intermetallic Ca3Pd4In4 (#217) by DFT (r2SCAN) -> computed band gap 0.00 eV
NaAgRe2O8 (sodium silver rhenium oxide) (#82) by an optimally tuned hybrid with spin-orbit coupling -> computed band gap 5.26 eV
FeAuSe2 (I-42d) by hybrid DFT (HSE06) -> computed band gap 1.14 eV
IOF3 (P212121) by r²SCAN+rVV10 -> computed band gap 3.97 eV
Cl2 In2 S4 Zr1 (#12) by hybrid DFT (HSE06) -> computed band gap 2.04 eV
K1 Na1 O3 Te1 (#161) by DD-RSH-CAM with spin-orbit coupling -> computed band gap 6.74 eV
CuHgAlCl6 (copper mercury aluminum chloride) (#5) by hybrid DFT (HSE06) -> computed band gap 3.78 eV
C1 Hf3 N3 Zr1 (#221) by DFT (r2SCAN) -> computed band gap 0.00 eV
C1 Cl2 O3 (#38) by optB86b-vdW -> computed band gap 0.87 eV
Cu2 Ge1 Se4 Sr1 (#40) by DFT (r2SCAN) -> computed band gap 0.92 eV
As1 Ga3 P2 (#44) by hybrid DFT (HSE06) -> computed band gap 2.11 eV
CsHgAs (P63/mmc) by r²SCAN+rVV10 -> computed band gap 0.00 eV